First-principles data

MACE-MPA-0 (machine-learned potential) predicts that barium strontium gold oxide (Ba3SrAu2O) in P1 has a bulk modulus of 28 GPa. PBEsol gives Sr4ZnCdSn4O2S12 in P-4 (same cell size and shape as Sr4ZnCdGe4O2S12) (remark: doubtful) a mh* (harmonic average over directions) of 0.529 m_e.